Computed values

Formula & Space group & System & Theory & Remark & Result \\
\hline
initially bare W(100), after adsorbing 5.0 F per nm² & - & 0.80 nm² cell & r2SCAN+rVV10 & r2SCAN+rVV10's magnetism here may be an artefact; this method missed its lab check on level shifts & surface work function 5.51 eV; Δφ vs. the unmodified surface 1.08 eV \\
reaction Ru(EtCp)2(g) + AlH3(N(CH3)3)(g) → RuAl(s) + 23/18 EtCpH(g) + 1/18 N(CH3)3(g) + 17/18 CH3NCH2(g) + 3 C2H4(g) & - & EtCpH: 1-ethylcyclopentadiene & RPBE//rev-vdW-DF2 & this method missed its lab check, putting depositions too far uphill & reaction energy (electronic) 0.11 eV; Gibbs reaction energy at 200 °C, all gases at 1 bar each -2.70 eV; Gibbs reaction energy at 300 °C, all gases at 1 bar each -3.27 eV; Gibbs reaction energy at 400 °C, all gases at 1 bar each -3.83 eV \\
Br/Cu(111) at a coverage of 6.1 atoms/nm² & - & recoil ejection of CuBr from the surface, kick along the outward normal to the group CuBr as a whole with ligands that it shared with its neighbours, which has 9 Cu-Cu and 2 Br-Cu bonds to the surface and whose Cu lies 2.03 Å below the highest atom, 0.66 nm² cell at 0 K & r2SCAN meta-GGA & this method missed its lab check on differences between elements' cohesive energies & frozen-fragment dissociation energy for loss of neutral CuBr 4.74 eV \\
F_O in low-density a-InGaZnO4 (5.53 g/cm³) & - & at an O site originally bonded to Zn at 2.07 Å, In at 2.09 Å, In at 2.15 Å, Zn at 2.17 Å & HSE06 (relaxed in HSE06) & a learned potential made the glass; not checked against measurements; one site in one model & Fermi level, counted upwards from the conduction band minimum, at which the ion takes two electrons and parts into a neutral O vacancy and a distant ion (charge +1) 0.07 eV \\
Ga7AlAs8 & F-43m & Rh on Al's site, an ordered alloy & r2SCAN meta-GGA & this charge state isn't settled & QTAIM charge of the Rh atom with the defect in the 0 charge state -0.12 e; QTAIM charge of the Rh atom with the defect in the -1 charge state -0.14 e \\
reaction Ti(N(CH3)2)2Cl2* → Ti(CH3NCH2)(N(CH3)2)Cl2* + H* on Al-terminated Al3Ti(110) precovered with 8.6 Cl per nm² & - & 1.4 nm² cell & harmonic transition-state theory on RPBE//rev-vdW-DF2 & the surface itself rearranges; may include a further rebuilding of the surface; the layer is metastable; may be too fast, as any rise to the separated fragments isn't counted & log10(reaction probability per collision from the gas) at 300 °C, site blocking by the layer ignored -22.4 \\
near-interface Se vacancy in the hBN/1L WSe2 heterostructure & - & 1.6 Å into the monolayer WSe2 from interface 1 & r2SCAN+rVV10 & one site in one model; includes a wider rearrangement of the stack; the same calculation in HSE06 missed its lab check & Fermi level at the 0/-1 charge-state crossover, relative to the monolayer WSe2 VBM 1.11 eV \\
SiMe3(NHSiMe3) adsorbed on hydroxylated monoclinic HfO2(-111), with 2.3 terminal OH, 2.3 bridging OH and 2.3 H2O per nm² & - & coverage 0.76 per nm², intact & r2SCAN+rVV10 & - & minimum H-Hf distance between adsorbate H and surface Hf 2.48 angstrom; shortest donor-H-to-acceptor distance in N-H···O hydrogen bonds from the adsorbate 1.98 angstrom; largest change in Si–N bond distance upon adsorption 0.015 angstrom; largest change in N–H bond distance upon adsorption 0.014 angstrom \\
adsorbed AlHCl2 on the Al-terminated ZrAl3(110) slab in the D0₂₃ structure & - & - & r2SCAN+rVV10//rev-vdW-DF2 & the same calculation in rev-vdW-DF2 missed its lab check & binding energy to the surface (negative if bound) -2.34 eV; formation energy referenced to solid Al and gas-phase HCl and H2 -4.02 eV \\
otherwise clean GaN(10-10) & - & reaction H2(g) + Cl* → H* + HCl(g) (exchange with a surface group; the molecule's H atom bonds to the surface group's Cl atom, and the rest of the molecule stays on the surface) at a surface Ga atom, a neighbouring N bears H, 1.32 nm² cell & ωB97M-V//r2SCAN+rVV10 & not checked against measurements; the products lie above the transition state; the saddle covers only part of the step & energy barrier measured from the adsorbed state 0.64 eV; ΔE‡ measured from the infinitely separated reactants 0.43 eV; overall barrier height, largest energy difference between any state and a later, higher one, counting desorption 1.40 eV \\
cubic carbon & #227 & boron on a lattice site adjacent to magnesium on a lattice site (B(C)–Mg(C)), charge -1, atom: C with 1 B at 1.52 Å, 3 C at 1.54 to 1.57 Å and 1 Mg at 2.40 Å, 1.5 Å from the defect & HSE06 ΔSCF on r2SCAN geometries & such values missed their lab check; one k-point can split like atoms by about 0.3 eV & C 1s BE shift vs. pristine crystal -0.97 eV \\
rearranged form of amorphous Ta2O5 with OH, after adsorbing 6.3 HCl per nm² & - & reaction HCl(g) → HCl(surface, split or whole), 1.27 nm² cell & HSE06//r2SCAN+rVV10 & not checked against measurements; a rebuilt layer, which a real surface needn't reach; one patch of a glass that a learned potential made; the starting surface has a lower form & mean reaction energy between zero coverage and this coverage -0.64 eV; mean energy of reaction for raising the coverage from 4.7 per nm² to this value -0.33 eV \\
gaseous IrOF4 & - & name: tetrafluorooxoiridium & binary-encounter-Bethe (BEB) theory on G0W0 levels//ωB97X-D3(BJ) & not checked against measurements & electron collisional ionisation rate coefficient in a Maxwellian plasma with kT_e = 2 eV 4.4e-17 m³/s; electron collisional ionisation rate coefficient in a Maxwellian plasma with kT_e = 3 eV 6.2e-16 m³/s; electron collisional ionisation rate coefficient in a Maxwellian plasma with kT_e = 5 eV 6.3e-15 m³/s; electron collisional ionisation rate coefficient in a Maxwellian plasma with kT_e = 10 eV 4.7e-14 m³/s \\
interstitial H near the amorphous SiO2/β-Ga2O3(010) interface & - & 1.6 Å into the amorphous SiO2 from interface 2, bonded to 1 O at charge +1, bonded to 1 Ga at charge -1 & r2SCAN meta-GGA & one site in one model; its depth differs with its charge; the same calculation in HSE06 missed its lab check & E(+1/-1) − E_V(β-Ga2O3) 2.80 eV \\
amorphous oxide with a metal composition of In:Ga:Zn = 5:1:6 & - & O atom (bonded to 2 In and 2 Zn; 3.25 Å from the defect) at an O vacancy (charge +2; the missing O was bonded to 4 Zn; nearest metals Zn at 2.0 Å, Zn at 2.1 Å, Zn at 2.1 Å, Zn at 2.3 Å and Ga at 3.3 Å) & LAK on r2SCAN geometries & such values missed their lab check; a learned potential made the glass & ¹⁷O QCC (C_Q) 0.93 MHz \\
zincblende cadmium telluride & #216 & substitutional phosphorus impurity at the tellurium site adjacent to a vacant cadmium site (P(Te)–Vac(Cd)), charge -2, C3v symmetry, atom: the defect's P, with 3 Cd as neighbours & r2SCAN meta-GGA & - & largest wavenumber from the one-atom partial Hessian (rest of the lattice frozen) 285 cm^-1; ν̃_E (intermediate-stiffness axis, all other atoms fixed) 284 cm^-1; single-atom vibrational frequency in the softest direction with all other atoms frozen 126 cm^-1 \\